{"compound": "α-cristobalite SiO2(101) slab with 4.9 single Si–OH groups per square nanometer of surface", "system": "reaction O-H* + ZnMe2 → O-ZnMe* + CH4 (first ligand exchange), 1.63 nm² cell", "method": "r2SCAN+rVV10", "H-C distance at the transition state (a bond that the reaction forms) [Å]": 1.42, "Zn-O distance at the transition state (a bond that the reaction forms) [Å]": 2.22, "O-H distance at the transition state (a bond that the reaction breaks) [Å]": 1.23, "Zn-C distance at the transition state (a bond that the reaction breaks) [Å]": 2.11, "lower bound on the transition state's imaginary frequency [cm-1]": 1112}